Task: estimate the DFT (r2SCAN) result for cubic KNaSiF$_{6}$ (F$\bar{4}$3m, #216).
Answer: formation energy per atom -3.37 eV per atom

Task: estimate the DFT (r2SCAN) result for monoclinic NaGe$_{2}$N$_{3}$ (Cc, #9).
Answer: formation energy per atom -0.27 eV per atom